Simulation summary

DFT (r2SCAN) gives a Ga atom (bonded to 5 O; 3.78 Å from the defect) at an O vacancy (charge 0; the missing O was bonded to 1 In and 2 Ga; nearest metals Ga at 1.5 Å, Ga at 1.6 Å, In at 2.3 Å, In at 3.5 Å and Ga at 3.6 Å) in amorphous In-Ga oxide (In:Ga = 1:1) (remark: not checked against measurements; a learned potential made the glass; includes a lasting rearrangement of the glass; with the core hole its sign may differ) an initial-state Ga 1s binding-energy shift (relative to its element's mean in the defect-free film) of -0.24 eV and an initial-state Ga 1s binding-energy shift (relative to the same atom without the defect) of -0.06 eV. DFT (r2SCAN) gives a Ga atom (bonded to 4 O; 2.66 Å from the defect) at interstitial H (charge -1; as a hydroxyl; nearest metals Ga at 2.4 Å, Ga at 2.7 Å, In at 2.7 Å, Ga at 2.8 Å and Ga at 3.1 Å) in amorphous In-Ga-Zn oxide (In:Ga:Zn = 2:1:1) (remark: not checked against measurements; a learned potential made the glass; the structure isn't a minimum in HSE06; it may ionize in a larger cell; metals trap two of the electrons, and in HSE06 such forms are almost never as stable as charge +1; without the cell's charged background, about 0.2 eV higher per unit of positive charge; with the core hole its sign may differ) an initial-state Ga 1s binding-energy shift (relative to its element's mean in the defect-free film) of -0.28 eV and an initial-state Ga 1s binding-energy shift (relative to the same atom without the defect) of -0.15 eV. DFT (r2SCAN) gives a Ga atom (neighbours O at 1.75, 1.77 and 1.79 Å; nearest metal Zn at 3.19 Å; 2.48 Å from the defect) at an O vacancy (charge +2; the missing O was bonded to 2 In and 1 Ga; nearest metals In at 2.4 Å, Ga at 2.5 Å, In at 2.6 Å, Ga at 3.2 Å and In at 3.4 Å) in a-InGaZnO4 (low density, 5.24 g/cc) (remark: not checked against measurements; a learned potential made the glass; without the cell's charged background, about 0.2 eV higher per unit of positive charge; with the core hole its sign may differ) an initial-state Ga 1s binding-energy shift (relative to its element's mean in the defect-free film) of 1.61 eV and an initial-state Ga 1s binding-energy shift (relative to the same atom without the defect) of 1.80 eV. DFT (r2SCAN) predicts that a Ga atom (bonded to 4 O; 3.96 Å from the defect) at interstitial H (charge -1; as H on metal; nearest metals Zn at 1.7 Å, In at 1.9 Å, Zn at 2.5 Å, Ga at 3.0 Å and In at 3.1 Å) in amorphous InGaZnO_x (In/Ga/Zn molar ratio 3/1/1) (remark: not checked against measurements; a learned potential made the glass; usually not the lowest form at this charge; without the cell's charged background, about 0.2 eV higher per unit of positive charge; with the core hole its sign may differ) has an initial-state Ga 1s binding-energy shift (relative to its element's mean in the defect-free film) of 0.03 eV and an initial-state Ga 1s binding-energy shift (relative to the same atom without the defect) of 0.06 eV. DFT (r2SCAN) predicts that a Ga atom (neighbours O at 1.80, 1.83 and 1.88 Å; H at 1.63 Å; nearest metal Ga at 3.05 Å; 1.63 Å from the defect) at an O vacancy holding two H (charge 0; as two H on metals; the missing O was bonded to 2 Ga and 1 Zn; nearest metals Ga at 1.9 Å, Ga at 2.0 Å, Zn at 2.2 Å, Ga at 3.1 Å and Ga at 3.2 Å) in amorphous InGaZnO_x (In/Ga/Zn molar ratio 1/3/2) (remark: not checked against measurements; a learned potential made the glass; with the core hole its sign may differ) has an initial-state Ga 1s binding-energy shift (relative to its element's mean in the defect-free film) of 0.17 eV and an initial-state Ga 1s binding-energy shift (relative to the same atom without the defect) of 0.36 eV. DFT (r2SCAN) gives a Ga atom (bonded to 5 O; to 4 O without the defect; 3.67 Å from the defect) at an O vacancy (charge +2; the missing O was bonded to 3 Ga; nearest metals Ga at 2.2 Å, Ga at 2.2 Å, Ga at 2.8 Å, Ga at 3.3 Å and Zn at 3.4 Å) in amorphous Ga-Zn mixed oxide with a molar Ga-to-Zn ratio of 2:1 (remark: not checked against measurements; a learned potential made the glass; includes a lasting rearrangement of the glass; without the cell's charged background, about 0.2 eV higher per unit of positive charge; with the core hole its sign may differ) an initial-state Ga 1s binding-energy shift (relative to its element's mean in the defect-free film) of -0.02 eV and an initial-state Ga 1s binding-energy shift (relative to the same atom without the defect) of 0.16 eV. DFT (r2SCAN) gives a Ga atom (bonded to 6 O; 3.35 Å from the defect) at interstitial H (charge +1; as a hydroxyl; nearest metals In at 2.4 Å, Ga at 2.5 Å, In at 2.6 Å, Ga at 3.0 Å and Ga at 3.4 Å) in amorphous In-Ga mixed oxide with a molar In-to-Ga ratio of 1:5 (remark: not checked against measurements; a learned potential made the glass; without the cell's charged background, about 0.2 eV higher per unit of positive charge; with the core hole its sign may differ) an initial-state Ga 1s binding-energy shift (relative to its element's mean in the defect-free film) of -0.51 eV and an initial-state Ga 1s binding-energy shift (relative to the same atom without the defect) of 0.04 eV. DFT (r2SCAN) predicts that a Ga atom (bonded to 4 O; 2.82 Å from the defect) at interstitial H (charge -1; as a hydroxyl; nearest metals Zn at 2.5 Å, Zn at 2.6 Å, Zn at 2.7 Å, Ga at 2.8 Å and Ga at 2.8 Å) in amorphous InGaZnO_x (In/Ga/Zn molar ratio 1/3/6) (remark: not checked against measurements; a learned potential made the glass; metals trap two of the electrons, and in HSE06 such forms are almost never as stable as charge +1; without the cell's charged background, about 0.2 eV higher per unit of positive charge; with the core hole its sign may differ) has an initial-state Ga 1s binding-energy shift (relative to its element's mean in the defect-free film) of 0.33 eV and an initial-state Ga 1s binding-energy shift (relative to the same atom without the defect) of 0.06 eV. DFT (r2SCAN) predicts that a Ga atom (bonded to 4 O; 3.29 Å from the defect) at interstitial H (charge +1; as a hydroxyl; nearest metals Ga at 2.4 Å, In at 2.6 Å, In at 2.7 Å, In at 2.9 Å and In at 3.0 Å) in amorphous In-Ga-Zn oxide (In:Ga:Zn = 1:2:1) (remark: not checked against measurements; a learned potential made the glass; without the cell's charged background, about 0.2 eV higher per unit of positive charge; with the core hole its sign may differ) has an initial-state Ga 1s binding-energy shift (relative to its element's mean in the defect-free film) of 0.39 eV and an initial-state Ga 1s binding-energy shift (relative to the same atom without the defect) of 0.15 eV. DFT (r2SCAN) gives a Ga atom (bonded to 5 O; 3.95 Å from the defect) at interstitial H (charge +1; as a hydroxyl; nearest metals Ga at 2.4 Å, In at 2.6 Å, Zn at 2.6 Å, Ga at 2.8 Å and In at 3.1 Å) in amorphous InGaZnO_x (In/Ga/Zn molar ratio 3/2/1) (remark: not checked against measurements; a learned potential made the glass; without the cell's charged background, about 0.2 eV higher per unit of positive charge; with the core hole its sign may differ) an initial-state Ga 1s binding-energy shift (relative to its element's mean in the defect-free film) of -0.14 eV and an initial-state Ga 1s binding-energy shift (relative to the same atom without the defect) of 0.04 eV. DFT (r2SCAN) gives a Ga atom (bonded to 4 O; 3.94 Å from the defect) at interstitial H (charge +1; as a hydroxyl; nearest metals In at 2.5 Å, In at 2.7 Å, Ga at 2.7 Å, In at 2.8 Å and In at 2.9 Å) in amorphous In-Ga-Zn oxide (In:Ga:Zn = 10:1:1) (remark: not checked against measurements; a learned potential made the glass; includes a lasting rearrangement of the glass; without the cell's charged background, about 0.2 eV higher per unit of positive charge; with the core hole its sign may differ) an initial-state Ga 1s binding-energy shift (relative to its element's mean in the defect-free film) of -0.11 eV and an initial-state Ga 1s binding-energy shift (relative to the same atom without the defect) of 0.10 eV. DFT (r2SCAN) gives a Ga atom (bonded to 5 O; 3.28 Å from the defect) at interstitial H (charge -1; as a hydroxyl; nearest metals In at 2.7 Å, In at 2.7 Å, In at 2.7 Å, Ga at 2.8 Å and In at 3.2 Å) in amorphous In-Ga mixed oxide with a molar In-to-Ga ratio of 3:1 (remark: not checked against measurements; a learned potential made the glass; metals trap two of the electrons, and in HSE06 such forms are almost never as stable as charge +1; includes a lasting rearrangement of the glass; without the cell's charged background, about 0.2 eV higher per unit of positive charge; with the core hole its sign may differ) an initial-state Ga 1s binding-energy shift (relative to its element's mean in the defect-free film) of 0.03 eV and an initial-state Ga 1s binding-energy shift (relative to the same atom without the defect) of 0.06 eV. DFT (r2SCAN) gives a Ga atom (with a share of the trapped electrons; neighbours O at 1.84, 1.86 and 1.92 Å; nearest metal In at 2.59 Å; 2.91 Å from the defect) at an O vacancy holding one H (charge -1; as H on metal; the missing O was bonded to 3 Ga; nearest metals Ga at 1.8 Å, Ga at 2.0 Å, Ga at 2.3 Å, In at 2.8 Å and Ga at 2.9 Å) in amorphous InGaZnO_x (In/Ga/Zn molar ratio 1/4/1) (remark: not checked against measurements; a learned potential made the glass; metals trap two of the electrons, and in HSE06 such forms are almost never as stable as charge +1; includes a lasting rearrangement of the glass; without the cell's charged background, about 0.2 eV higher per unit of positive charge; with the core hole its sign may differ) an initial-state Ga 1s binding-energy shift (relative to its element's mean in the defect-free film) of 0.14 eV and an initial-state Ga 1s binding-energy shift (relative to the same atom without the defect) of -0.09 eV. DFT (r2SCAN) gives a Ga atom (bonded to 5 O; 3.33 Å from the defect) at an O vacancy holding one H (charge +1; as H on metal; the missing O was bonded to 2 In and 1 Ga; nearest metals In at 1.9 Å, In at 2.1 Å, Ga at 2.6 Å, Ga at 3.1 Å and Ga at 3.3 Å) in amorphous In-Ga mixed oxide with a molar In-to-Ga ratio of 2:1 (remark: not checked against measurements; a learned potential made the glass; without the cell's charged background, about 0.2 eV higher per unit of positive charge; with the core hole its sign may differ) an initial-state Ga 1s binding-energy shift (relative to its element's mean in the defect-free film) of -0.07 eV and an initial-state Ga 1s binding-energy shift (relative to the same atom without the defect) of -0.05 eV. DFT (r2SCAN) predicts that a Ga atom (bonded to 6 O; 3.31 Å from the defect) at an O vacancy holding one H (charge -1; as H on metal; the missing O was bonded to 3 Ga; nearest metals Ga at 1.1 Å, Ga at 1.6 Å, Ga at 2.5 Å, Ga at 3.1 Å and Ga at 3.4 Å) in a-Ga2O3 (remark: not checked against measurements; a learned potential made the glass; metals trap two of the electrons, and in HSE06 such forms are almost never as stable as charge +1; without the cell's charged background, about 0.2 eV higher per unit of positive charge; with the core hole its sign may differ) has an initial-state Ga 1s binding-energy shift (relative to its element's mean in the defect-free film) of -0.34 eV and an initial-state Ga 1s binding-energy shift (relative to the same atom without the defect) of 0.17 eV. DFT (r2SCAN) predicts that a Ga atom (bonded to 4 O; 3.32 Å from the defect) at interstitial H (charge +1; as a hydroxyl; nearest metals Zn at 2.2 Å, Zn at 2.5 Å, Zn at 2.5 Å, In at 2.7 Å and Zn at 3.1 Å) in amorphous InGaZnO_x (In/Ga/Zn molar ratio 1/1/2) (remark: not checked against measurements; a learned potential made the glass; without the cell's charged background, about 0.2 eV higher per unit of positive charge; with the core hole its sign may differ) has an initial-state Ga 1s binding-energy shift (relative to its element's mean in the defect-free film) of -0.38 eV and an initial-state Ga 1s binding-energy shift (relative to the same atom without the defect) of 0.08 eV. DFT (r2SCAN) predicts that a Ga atom (bonded to 5 O; 3.23 Å from the defect) at interstitial H (charge +1; as a hydroxyl; nearest metals Zn at 2.3 Å, Zn at 2.5 Å, In at 2.7 Å, Ga at 2.9 Å and Ga at 3.0 Å) in amorphous InGaZnO_x (In/Ga/Zn molar ratio 2/2/1) (remark: not checked against measurements; a learned potential made the glass; includes a lasting rearrangement of the glass; without the cell's charged background, about 0.2 eV higher per unit of positive charge; with the core hole its sign may differ) has an initial-state Ga 1s binding-energy shift (relative to its element's mean in the defect-free film) of 0.26 eV and an initial-state Ga 1s binding-energy shift (relative to the same atom without the defect) of 0.05 eV. DFT (r2SCAN) gives a Ga atom (bonded to 4 O; to 5 O without the defect; 1.90 Å from the defect) at an O vacancy (charge +2; the missing O was bonded to 1 In, 1 Ga and 1 Zn; nearest metals Ga at 1.9 Å, In at 2.1 Å, Zn at 2.3 Å, Zn at 3.2 Å and Zn at 3.3 Å) in amorphous InGaZnO_x (In/Ga/Zn molar ratio 1/1/4) (remark: not checked against measurements; a learned potential made the glass; includes a lasting rearrangement of the glass; without the cell's charged background, about 0.2 eV higher per unit of positive charge; with the core hole its sign may differ) an initial-state Ga 1s binding-energy shift (relative to its element's mean in the defect-free film) of 0.14 eV and an initial-state Ga 1s binding-energy shift (relative to the same atom without the defect) of 0.17 eV. DFT (r2SCAN) gives a Ga atom (bonded to 4 O; 3.17 Å from the defect) at an O vacancy (charge +2; the missing O was bonded to 1 In, 2 Ga and 1 Zn; nearest metals In at 2.2 Å, Ga at 2.2 Å, Ga at 2.4 Å, Zn at 3.1 Å and Ga at 3.2 Å) in amorphous InGaZnO_x (In/Ga/Zn molar ratio 4/2/3) (remark: not checked against measurements; a learned potential made the glass; the structure isn't a minimum in HSE06; without the cell's charged background, about 0.2 eV higher per unit of positive charge; with the core hole its sign may differ) an initial-state Ga 1s binding-energy shift (relative to its element's mean in the defect-free film) of 0.22 eV and an initial-state Ga 1s binding-energy shift (relative to the same atom without the defect) of 0.17 eV. DFT (r2SCAN) gives a Ga atom (bonded to 4 O; to 5 O without the defect; 1.76 Å from the defect) at an O vacancy (charge 0; the missing O was bonded to 1 In, 1 Ga and 2 Zn; nearest metals Zn at 1.6 Å, Ga at 1.8 Å, Zn at 1.8 Å, In at 2.9 Å and Zn at 3.4 Å) in amorphous InGaZnO_x (In/Ga/Zn molar ratio 2/1/2) (remark: not checked against measurements; a learned potential made the glass; with the core hole its sign may differ) an initial-state Ga 1s binding-energy shift (relative to its element's mean in the defect-free film) of 0.03 eV and an initial-state Ga 1s binding-energy shift (relative to the same atom without the defect) of 0.28 eV. DFT (r2SCAN) predicts that a Ga atom (bonded to 4 O; to 5 O without the defect; 2.44 Å from the defect) at an O vacancy holding one H (charge +1; as H on metal; the missing O was bonded to 1 In and 2 Ga; nearest metals Ga at 2.0 Å, In at 2.0 Å, Ga at 2.4 Å, Ga at 3.5 Å and Zn at 3.5 Å) in amorphous In-Ga-Zn oxide (In:Ga:Zn = 2:3:1) (remark: not checked against measurements; a learned potential made the glass; without the cell's charged background, about 0.2 eV higher per unit of positive charge; with the core hole its sign may differ) has an initial-state Ga 1s binding-energy shift (relative to its element's mean in the defect-free film) of -0.18 eV and an initial-state Ga 1s binding-energy shift (relative to the same atom without the defect) of 0.27 eV. DFT (r2SCAN) gives a Ga atom (bonded to 4 O; to 5 O without the defect; 2.95 Å from the defect) at an O vacancy holding one H (charge -1; as H on metal; the missing O was bonded to 1 In and 2 Ga; nearest metals Zn at 1.7 Å, In at 1.8 Å, In at 2.3 Å, In at 2.4 Å and Ga at 3.5 Å) in amorphous InGaZnO_x (In/Ga/Zn molar ratio 4/1/1) (remark: not checked against measurements; a learned potential made the glass; metals trap two of the electrons, and in HSE06 such forms are almost never as stable as charge +1; without the cell's charged background, about 0.2 eV higher per unit of positive charge; with the core hole its sign may differ) an initial-state Ga 1s binding-energy shift (relative to its element's mean in the defect-free film) of 0.25 eV and an initial-state Ga 1s binding-energy shift (relative to the same atom without the defect) of 0.13 eV. DFT (r2SCAN) predicts that a Ga atom (bonded to 4 O; 2.86 Å from the defect) at interstitial H (charge -1; as a hydroxyl; nearest metals Ga at 2.4 Å, In at 2.4 Å, In at 2.7 Å, Ga at 2.9 Å and In at 2.9 Å) in amorphous In-Ga-Zn oxide (In:Ga:Zn = 5:1:3) (remark: not checked against measurements; a learned potential made the glass; the structure isn't a minimum in HSE06; metals trap two of the electrons, and in HSE06 such forms are almost never as stable as charge +1; includes a lasting rearrangement of the glass; without the cell's charged background, about 0.2 eV higher per unit of positive charge; with the core hole its sign may differ) has an initial-state Ga 1s binding-energy shift (relative to its element's mean in the defect-free film) of 0.26 eV and an initial-state Ga 1s binding-energy shift (relative to the same atom without the defect) of 0.17 eV. DFT (r2SCAN) predicts that a Ga atom (bonded to 4 O; 3.98 Å from the defect) at interstitial H (charge -1; as a hydroxyl; nearest metals Zn at 2.4 Å, In at 2.6 Å, In at 2.8 Å, In at 2.9 Å and In at 3.1 Å) in amorphous In-Ga-Zn oxide (In:Ga:Zn = 5:1:6) (remark: not checked against measurements; a learned potential made the glass; metals trap two of the electrons, and in HSE06 such forms are almost never as stable as charge +1; includes a lasting rearrangement of the glass; without the cell's charged background, about 0.2 eV higher per unit of positive charge; with the core hole its sign may differ) has an initial-state Ga 1s binding-energy shift (relative to its element's mean in the defect-free film) of -0.04 eV and an initial-state Ga 1s binding-energy shift (relative to the same atom without the defect) of -0.04 eV.